Calculated properties

ωB97X-D3(BJ) predicts that gaseous TiH(vinyl)3⁺ (doublet, rearranged, cation of: hydridotrivinyltitanium) has a Ti-C distance (min.) of 1.993 Å.